Simulation summary

Compound, Symmetry, Case, Theory, Remark, Result
La₂Rh₃Al, No. 166, -, DFT (PBEsol), -, elastic constant C33 241.6 GPa; elastic constant C44 24.37 GPa; Poisson's ratio (Hill average) 0.341; longitudinal speed of sound in a polycrystal 4.494 km/s; transverse speed of sound in a polycrystal 2.207 km/s; elastic Debye temperature 278.7 K
Ca₂OsBiO₆, No. 148, -3% equibiaxial strain in (0001), mBJ, -, onset of strong absorption (10 per μm) 2.313 eV; reflectance at 589 nm 21.36 %; refractive index at 589 nm 2.691; extinction coefficient at 589 nm 0.256; refractive index at 193 nm 2.065; extinction coefficient at 193 nm 1.081
Ta4W5, C2/m, -, DFT (r2SCAN), -, density 18.07 g/cm³; mean distance to the nearest neighbour 2.750 Å; lattice constant a 9.774 Å; lattice constant b 4.530 Å; lattice constant c 8.374 Å; β of the conventional cell 125.5 °
Cu₃MnSe₂S₂, No. 35, -, PET-OMat-S (machine-learned potential), -, formation energy -0.34 eV/atom
HgBe₂Te₃, No. 44, -, DFT (r2SCAN), without LO-TO splitting, highest zone-center phonon frequency 451 cm-1
IrAsTe, Pmn21, -, SCAN, doubtful: it includes the strain energy of another functional's geometry, formation energy -0.56 eV/atom
W₂Mo₅Co, No. 47, -, PET-OMat-S (machine-learned potential), -, shear modulus (Hill average) 90.13 GPa; Young's modulus (Hill average) 240.3 GPa; Poisson's ratio (Hill average) 0.333; longitudinal speed of sound in a polycrystal 5.415 km/s; transverse speed of sound in a polycrystal 2.708 km/s; elastic Debye temperature 364.3 K
Sr₂AuSbO₆, No. 12, -, MACE-MPA-0 (machine-learned potential), -, bulk modulus 91 GPa
K₂CaCd₂Te₄, No. 12, -, hybrid DFT (HSE06), -, calculated band gap 2.10 eV
Ga₂S₂Te, No. 166, -3% equibiaxial strain in (0001), rev-vdW-DF2, -, volume 21.0 Å³/atom
IrCu₄Ag, No. 156, uniaxial strain ε = +2% along [112̄0], hybrid DFT (HSE06), -, volume 13.5 Å³/atom
CuInSi₂O₆, No. 146, -, TM, doubtful, hole mass (harmonic mean over directions) 4.348 m_e